Calculated properties

At the PBEsol on HSE06 geometries level, a Ca-for-Ga substitution adjacent to F at an interstitial site in gallium nitride (GaN) (charge -1, spin 1/2, about C1 symmetry, nucleus: Ga with 4 N at 1.93 to 1.95 Å, 4.5 Å from the atom with the most spin) shows a quadrupole coupling eQVzz/h of ⁶⁹Ga of -5.07 MHz and a net spin on the atom (in its Voronoi cell) of 0.010 electrons.